r2SCAN shifted to the HSE06 gap+SOC gives BiBSe<sub>3</sub>O<sub>9</sub> [P2<sub>1</sub>/c] a n(0) of 2.01, an electronic contribution to the dielectric constant of 4.05, an index of refraction n for 589 nm light of 2.07, a birefringence in the long-wavelength limit of 0.078, a birefringence value (Δn) at λ = 589 nm of 0.085 and a ν<sub>d</sub> of 25.

r2SCAN meta-GGA predicts that K<sub>2</sub>CrVN<sub>4</sub> [I-4] has an on-site magnetic moment m_Cr of 0.75 μB, an on-site magnetic moment m_V of 0.32 μB and an on-site magnetic moment m_N of -0.09 μB.

r2SCAN meta-GGA gives Ba3In3Ga2 [P63/mmc] a shear modulus G of 19.5 GPa, a Young's modulus E of 49.3 GPa, a lateral contraction ratio ν of 0.27, a theoretical density of 5.88 g/cm³, a bulk modulus −V(∂P/∂V) of 35.2 GPa and an elastic anisotropy index Aᵁ of 0.07.

r2SCAN meta-GGA gives La<sub>2</sub>InSn [Amm2] a lanthanum 5d density of states at the Fermi energy per eV per lanthanum atom of 0.76, a lanthanum 4f density of states at the Fermi energy per eV per lanthanum atom of 0.049, an indium 5s density of states at the Fermi energy per eV per indium atom of 0.012, an indium 5p density of states at the Fermi energy per eV per indium atom of 0.22, a tin 5s density of states at the Fermi energy per eV per tin atom of 0.010 and a tin 5p density of states at the Fermi energy per eV per tin atom of 0.12.

r2SCAN+rVV10 gives PbOsBr<sub>6</sub> [C2/c] a lead 6s occupation number per atom of 2.0, a lead 6s band centre (filled states only, valence band top at zero) of -7.57 eV, a lead 6p occupation number per atom of 1.4, an osmium 5d occupation number per atom of 6.3, an osmium 5d band centre (filled states only, valence band top at zero) of -3.09 eV and a bromine 4p occupation number per atom of 5.3.

r2SCAN meta-GGA predicts that BaSr<sub>3</sub>Ag [Pm-3m] has an absorptive part of the interband relative permittivity at 3 eV of 3.8 and an absorptive part of the interband relative permittivity at 5 eV of 1.6.

r2SCAN+rVV10 gives CsTlAgI<sub>3</sub> [P2<sub>1</sub>/m] a mean atomic volume of 42.7 Å³/atom.

r2SCAN meta-GGA predicts that ScAu2Ge [Cmcm] has a scandium 3d density of states at the Fermi energy per eV per scandium atom of 0.61, a gold 5d density of states at the Fermi energy per eV per gold atom of 0.11, a germanium 4s density of states at the Fermi energy per eV per germanium atom of 0.032 and a germanium 4p density of states at the Fermi energy per eV per germanium atom of 0.41.